Calculated properties

uncovered (10-10) surface of hexagonal wurtzite-type ZnO, ordered monolayer of the sulfonic acid C8H18O3S (R-SO3H → RSO3* + H*, R = octyl, H* on a surface anion), 2.39 molecules/nm², 2 per cell by rev-vdW-DF2 (remark: not checked against measurements) → reaction energy per molecule (from the uncoated surface and the gas, negative if favourable) -3.22 eV, reaction energy per area (from the uncoated surface and the gas, negative if favourable) -7.7 eV/nm²
adsorbate-free Ag(111) surface, ordered monolayer of the carboxylic acid C8H8O2 (R-COOH → RCOO* + ½ H2, R = benzyl), 3.47 molecules/nm², 1 per cell by optB88-vdW on rev-vdW-DF2 geometries (remark: not checked against measurements) → reaction energy per molecule (from the uncoated surface and the gas, negative if favourable) -0.98 eV
adsorbate-free Nb(110) surface, ordered monolayer of the phosphonic acid C12H27O3P (R-PO(OH)2 → RPO3H* + ½ H2, R = dodecyl), 5.21 molecules/nm², 2 per cell by optB88-vdW on rev-vdW-DF2 geometries (remark: not checked against measurements) → reaction energy per molecule (from the uncoated surface and the gas, negative if favourable) -4.50 eV
bare monoclinic ZrO2(-111), ordered monolayer of the alcohol C8H18O (R-OH → RO* + H*, R = octyl, H* on a surface anion), 2.25 molecules per nm², 1 per cell by rev-vdW-DF2 (remark: not checked against measurements) → reaction energy per molecule (from the uncoated surface and the gas, negative if favourable) -1.99 eV, reaction energy per area (from the uncoated surface and the gas, negative if favourable) -4.5 eV/nm²
adsorbate-free Re(0001) surface, ordered monolayer of the amine C12H27N (R-NH2 → RNH2*, R = dodecyl), 5.08 molecules/nm², 1 per cell by r²SCAN+rVV10 on rev-vdW-DF2 geometries (remark: not checked against measurements) → reaction energy per molecule (from the uncoated surface and the gas, negative if favourable) -1.89 eV, work function of the uncoated surface 5.17 eV
uncovered (110) surface of TiO2 with the rutile structure, ordered monolayer of the alcohol C8H18O (R-OH → RO* + H*, R = octyl, H* on a surface anion), 2.61 molecules/nm², 1 per cell by rev-vdW-DF2 (remark: not checked against measurements; sensitive to the slab's thickness) → reaction energy per molecule (from the uncoated surface and the gas, negative if favourable) -1.68 eV, reaction energy per area (from the uncoated surface and the gas, negative if favourable) -4.4 eV/nm²
adsorbate-free Ta(110) surface, ordered monolayer of the phosphonic acid C2H7O3P (R-PO(OH)2 → RPO3H* + ½ H2, R = ethyl), 4.35 molecules/nm², 1 per cell by optB88-vdW on rev-vdW-DF2 geometries (remark: not checked against measurements) → reaction energy per molecule (from the uncoated surface and the gas, negative if favourable) -3.37 eV
adsorbate-free Cu(100) surface, ordered monolayer of the alcohol C18H38O (R-OH → RO* + ½ H2, R = octadecyl), 4.51 molecules/nm², 2 per cell by rev-vdW-DF2 (remark: not checked against measurements) → reaction energy per molecule (from the uncoated surface and the gas, negative if favourable) -1.89 eV, reaction energy per area (from the uncoated surface and the gas, negative if favourable) -8.5 eV/nm², work function of the uncoated surface 4.81 eV